At the PBEsol level, a (10-10)-oriented Ti6BP2 surface [P-62m, #189] (film 22.6 angstroms in thickness) shows a surface energy of 2.52 J/m2.
At the mTASK level, the (100) surface of CdGeO3 perovskite [Pnma] (10.6 Å film) shows an ionization potential of 5.67 eV.
At the r²SCAN+D4 level, iodine replacing bromine (3-fold site) in Cs3Li2Br5 [Cm, #8] (substituted fraction x = 1/15) shows a calculated widest gap near the Fermi level of 4.692 eV and a calculated gap between filled and empty levels of 4.692 eV.
According to r2SCAN, the (100) surface of Zn2AlNO2 [Cmc21] (14.2 Å film) has a surface energy of 0.97 J/m2.